DFT results

At the HSE06 on r2SCAN geometries level, a Ga atom (bonded to 4 O; to 5 O without the defect; 3.66 Å from the defect) at an O vacancy (charge 0; the missing O was bonded to 1 In and 3 Ga; nearest metals Ga at 1.3 Å, In at 2.2 Å, Ga at 2.4 Å, Ga at 3.0 Å and In at 3.5 Å) in amorphous In-Ga mixed oxide with a molar In-to-Ga ratio of 1:5 (remark: such values missed their lab check; a learned potential made the glass) shows a ⁷¹Ga C_Q of -27.0 MHz. According to HSE06 on r2SCAN geometries, a Ga atom (bonded to 5 O; 3.51 Å from the defect) at an O vacancy (charge 0; the missing O was bonded to 1 In, 1 Ga and 1 Zn; nearest metals Zn at 1.7 Å, Ga at 1.7 Å, In at 2.5 Å, Ga at 2.6 Å and In at 2.9 Å) in amorphous InGaZnO4 (remark: such values missed their lab check; a learned potential made the glass; includes a lasting rearrangement of the glass) has a ⁷¹Ga C_Q of -15.7 MHz. According to LAK on r2SCAN geometries, a Ga atom (neighbours O at 1.85, 1.92, 1.96, 2.04, 2.09 and 2.10 Å; nearest metal Ga at 2.82 Å; 3.77 Å from the defect) at an O vacancy (charge +2; the missing O was bonded to 3 Ga; nearest metals Ga at 1.9 Å, Ga at 2.1 Å, Ga at 2.3 Å, Ga at 3.0 Å and Ga at 3.1 Å) in amorphous Ga2O3 (remark: such values missed their lab check; a learned potential made the glass; includes a lasting rearrangement of the glass) has a ⁷¹Ga C_Q of -25.9 MHz and a quadrupolar asymmetry parameter η<sub>Q</sub> of 0.67. According to HSE06 on r2SCAN geometries, a Ga atom (bonded to 4 O; 3.89 Å from the defect) at interstitial H (charge -1; as a hydroxyl; nearest metals Zn at 2.4 Å, Zn at 2.5 Å, In at 2.8 Å, In at 2.9 Å and In at 2.9 Å) in amorphous In-Ga-Zn oxide (In:Ga:Zn = 2:2:1) (remark: such values missed their lab check; a learned potential made the glass; metals trap two of the electrons, and in HSE06 such forms are almost never as stable as charge +1; includes a lasting rearrangement of the glass) has a ⁷¹Ga C_Q of 23.2 MHz.